Computed values

At the PBE0-D3(BJ)/SMD//B3LYP-D4 level, the aqueous cleavage of the Sn-O bond of Sn(CH3)(OH)2-OSn(OH)2CH3 (a cluster model of a tin-oxo resist) by acetic acid (3 added explicit waters, c(etchant) = 1 mol/L, via initial addition of the new group to the metal) (remark: this method missed its lab check; no saddle was found, so a constrained structure stands in for it; includes the metal's uptake of water; the metal may hold too few waters; forms with a further bridge, which can be much lower, were left out) shows a Gibbs energy of the first transition state relative to the separated reactants (Sn-O forms, 25 °C) of 4.6 kJ/mol and a Gibbs energy of the second transition state relative to the separated reactants (Sn-O forms and Sn-O breaks, 25 °C) of -1.6 kJ/mol.
According to LC-ωPBE-D3(BJ)/SMD//B3LYP-D4, the oxidation of the Si–Ge bond in Si(OSiH3)2(GeH3)-GeH3 (a cluster model of SiGe beneath its native oxide) by HO2⁻ in aqueous solution (microsolvated by 3 additional H2O, c(etchant) = 1 mol/L, oxidation in multiple steps) (remark: this method missed its lab check; no saddle was found, so a constrained structure stands in for it) has a Gibbs energy of the first transition state relative to the separated reactants (Si-O forms, 25 °C) of 36.3 kJ/mol.
According to LC-ωPBE-D3(BJ)/SMD//B3LYP-D4, the aqueous cleavage of the Si-O bond of SiF3-OSO2OH (a cluster model of SiO2 in sulfuric acid) by OH⁻ (microsolvated by 3 extra waters, 1 mol/L etchant, associative route) (remark: this method missed its lab check; no saddle was found, so a constrained structure stands in for it; in ωB97M-V/SMD it lies below a neighboring minimum, so is no barrier from that side) has a Gibbs energy of the first transition state relative to the separated reactants (Si-O forms, 25 °C) of -132.2 kJ/mol.
At the ωB97M-V/SMD//B3LYP-D4 level, the aqueous cleavage of the Ge-Ge bond of GeH2(GeH3)-GeH3 (a cluster model of germanium) by NH3 (3 further explicit waters, etchant at 1 mol/L, direct path with no adduct) (remark: this method missed its lab check; no saddle was found, so a constrained structure stands in for it; in ωB97M-V/SMD it lies below a neighboring minimum, so is no barrier from that side) shows a Gibbs energy of the first transition state relative to the separated reactants (Ge-N forms and Ge-Ge breaks, 25 °C) of 134.2 kJ/mol.
At the DLPNO-CCSD(T)/CBS//B3LYP-D4 plus ωB97M-V/SMD solvation level, Si-Si scission by F⁻(aq) (Si model cluster: Si(OH)F2-SiH3) (microsolvated by 3 extra waters, 1 mol/L etchant, associative route) (remark: this method missed its lab check; in ωB97M-V/SMD it lies below a neighboring minimum, so is no barrier from that side) shows a Gibbs energy of the first transition state relative to the separated reactants (Si-F forms, 25 °C) of 17.5 kJ/mol.
At the ωB97M-V/C-PCM//B3LYP-D4 level, SiH2(SiH3)-Br + H2O (aqueous Si-Br cleavage assisted by HF, cluster model of halogen-etched Si) (microsolvated by 3 extra waters, 1 mol/L etchant, associative route) (remark: this method missed its lab check; no saddle was found, so a constrained structure stands in for it) shows a Gibbs energy of the first transition state relative to the separated reactants (Si-O forms, 25 °C) of 35.9 kJ/mol.
According to LC-ωPBE-D3(BJ)/SMD//B3LYP-D4, the aqueous oxidation of the Si-Si bond of SiH-Si across the dimer of a nine-atom cage cut from Si(100) and capped with H (a cluster model of silicon) by H2O2 (microsolvated by 3 additional H2O, c(etchant) = 1 mol/L, oxidation in multiple steps) (remark: this method missed its lab check; in ωB97M-V/SMD it lies below a neighboring minimum, so is no barrier from that side) has a Gibbs energy of the first transition state relative to the separated reactants (Si-O forms and 2 H transfers, 25 °C) of 112.5 kJ/mol.
According to PBE0-D3(BJ)/SMD//B3LYP-D4, F⁻-promoted Si–Ge bond hydrolysis of the SiGe cluster model SiH2(GeH3)-GeH3 in water (microsolvated by 3 additional H2O, c(etchant) = 1 mol/L, direct path without an adduct) (remark: this method missed its lab check; no saddle was found, so a constrained structure stands in for it) has a Gibbs energy of the first transition state relative to the separated reactants (Si-O forms, Si-Ge breaks and H transfer, 25 °C) of 95.9 kJ/mol.
According to ωB97M-V/C-PCM//B3LYP-D4, the oxidation of the Ge–Ge bond in the Ge model cluster Ge(OH)3-GeH3 by aqueous H2O2 (microsolvated by 3 additional H2O, c(etchant) = 1 mol/L, oxidation in multiple steps) (remark: this method missed its lab check; in ωB97M-V/SMD it lies below a neighboring minimum, so is no barrier from that side) has a Gibbs energy of the first transition state relative to the separated reactants (Ge-O forms and 2 H transfers, 25 °C) of 80.6 kJ/mol.
According to ωB97M-V/C-PCM//B3LYP-D4, SiF3–CH3 + HF2⁻(aq) (Si–C cleavage, low-k SiCOH cluster model) (microsolvated by 6 extra waters, 1 mol/L etchant, associative route) (remark: this method missed its lab check; no saddle was found, so a constrained structure stands in for it) has a Gibbs energy of the first transition state relative to the separated reactants (Si-F forms and H transfer, 25 °C) of 50.4 kJ/mol.
According to LC-ωPBE-D3(BJ)/SMD//B3LYP-D4, the cleavage of the Ge–H bond in the germanium cluster model GeH(GeH3)2–H by NH3 in aqueous solution (microsolvated by 3 additional H2O, c(etchant) = 1 mol/L, direct path without an adduct) (remark: this method missed its lab check; no saddle was found, so a constrained structure stands in for it) has a Gibbs energy of the first transition state relative to the separated reactants (Ge-N forms and Ge-H breaks, 25 °C) of 175.4 kJ/mol.
At the ωB97M-V/SMD//B3LYP-D4 level, the aqueous wet-etch step in which water breaks the Ge-H bond of the germanium model cluster Ge(GeH3)(OH)2-H (+3 explicit H2O, pure H2O, associative) (remark: this method missed its lab check; in ωB97M-V/SMD it lies below a neighboring minimum, so is no barrier from that side) shows a Gibbs energy of the first transition state relative to the separated reactants (Ge-O forms and 2 H transfers, 25 °C) of 94.3 kJ/mol.
At the PBE0-D3(BJ)/SMD//B3LYP-D4 level, the aqueous cleavage of the Si-Br bond of SiH(SiH3)2-Br (a cluster model of silicon after a halogen's etch) by F⁻ (3 further explicit waters, etchant at 1 mol/L, associative path) (remark: this method missed its lab check; no saddle was found, so a constrained structure stands in for it) shows a Gibbs energy of the first transition state relative to the separated reactants (Si-F forms, 25 °C) of 35.1 kJ/mol and a Gibbs energy of the second transition state relative to the separated reactants (Si-Br breaks, 25 °C) of -2.8 kJ/mol.
According to ωB97M-V/SMD//B3LYP-D4, the splitting of the germanium model compound GeH2F-GeH3 at the Ge-Ge bond by the HF2⁻ anion in water (microsolvated by 3 extra waters, 1 mol/L etchant, associative route) (remark: this method missed its lab check; no saddle was found, so a constrained structure stands in for it) has a Gibbs energy of the first transition state relative to the separated reactants (Ge-F forms, 25 °C) of 32.4 kJ/mol.
At the ωB97M-V/C-PCM//B3LYP-D4 level, the splitting of the germanium model compound Ge(GeH3)(OH)2-GeH3 at the Ge-Ge bond by the NH2O⁻ anion in water (microsolvated by 3 extra waters, 1 mol/L etchant, associative route) (remark: this method missed its lab check; no saddle was found, so a constrained structure stands in for it) shows a Gibbs energy of the first transition state relative to the separated reactants (Ge-O forms, 25 °C) of 18.9 kJ/mol.
At the ωB97M-V/C-PCM//B3LYP-D4 level, the Si–Si oxidation reaction between the HO2⁻ anion and the SiHF2–SiH3 molecular cluster model of silicon in water (microsolvated by 3 additional H2O, c(etchant) = 1 mol/L, oxidation in multiple steps) (remark: this method missed its lab check; no saddle was found, so a constrained structure stands in for it; in ωB97M-V/SMD it lies below a neighboring minimum, so is no barrier from that side) shows a Gibbs energy of the first transition state relative to the separated reactants (Si-O forms, 25 °C) of 14.5 kJ/mol.